Hf4S2Se3Te3 (P3m1); PBE+D3(BJ); near-Fermi-level density of states (DOS, window half-width ≈ 0.4 eV): 0.197 states/eV per atom
IrPtCu9Al (Imm2); LDA; near-Fermi-level density of states (DOS, window half-width ≈ 0.4 eV): 0.380 states/eV per atom